{"compound": "amorphous SiO2 with 4.1 OH per nm²", "system": "etch step (*O)2SiF2 + HF(g) + HF(g) → (*O)SiF3 + *OH + HF(g) (HF breaking the Si-O back bond, with a second HF as the proton's relay; once the site has reacted with 1 HF), at a site where one Si atom starts bonded to F at 1.57, F at 1.57, O at 1.61, O at 1.61 Å, 1.45 nm² cell", "method": "r2SCAN+rVV10", "remark": "this method missed its lab check on barriers; one patch of a glass that a learned potential made; one site of one small amorphous model; the surface is metastable, as it has a lower form", "activation energy from the adsorbed state [eV]": 1.27, "energy of the transition state relative to the isolated reactants [eV]": -0.01, "energy barrier of the back reaction from the adsorbed products [eV]": 0.94}
{"compound": "H-covered Si(001)-2×1 with unrebonded SB steps", "system": "reaction AsH3(g) + H* → AsH2* + H2(g) (exchange with a surface group; the two bonds swap partners) at a surface Si atom at a step's edge, 4.73 nm² cell", "method": "RPBE//r2SCAN+rVV10", "remark": "not checked against measurements", "activation energy from the adsorbed state [eV]": 2.08, "apparent activation energy (TS relative to the separated reactants) [eV]": 2.24, "reverse barrier height with respect to the products in their adsorbed state [eV]": 2.14, "overall reaction barrier, maximum energy rise from any state to a subsequent state, including product desorption [eV]": 2.24}